Calculated properties

| crystal | system | functional | remark | result |
|---|---|---|---|---|
| (W, N) co-doped rutile TiO₂ with 1 W replacing Ti and 2 N replacing O in 8 formula units | minimum-energy configuration among those examined, no residual stress, sp. gr. Cm | r2SCAN+rVV10 | not checked against measurements | ECN of W 4.9; largest deviation of W from its ideal lattice site 0.22 Å; largest deviation of O from its ideal lattice site 0.05 Å; largest deviation of N from its ideal lattice site 0.03 Å |
| Hf₀.₅Zr₀.₅O₂ in the non-polar Pbcn phase with W substituting on 6.25% of cation sites and cation vacancies on 3.12% of cation sites compensating the charge | relaxed lattice parameters and positions (zero stress), one Zr₁₅Hf₁₄W₂O₆₄ SQS, no configurational averaging | r2SCAN+rVV10 | - | effective coordination number (ECN) of W 5.6; mean W bond length 1.905 Å; effective coordination number (ECN) of Hf 5.7; mean Hf bond length 2.076 Å; effective coordination number (ECN) of Zr 5.9; mean Zr bond length 2.109 Å |
| monoclinic (P21/c) HfO2 with W on 6.25% of the cation sites and compensating vacancies on 3.12% of the cation sites | stress-free, one quasi-random Hf29W2O64 cell | r2SCAN+rVV10 | - | effective coordination number (ECN) of W 5.4; mean W bond length 1.930 Å; effective coordination number (ECN) of Hf 6.7; mean Hf bond length 2.123 Å; effective coordination number (ECN) of O 3.3; mean O bond length 2.107 Å |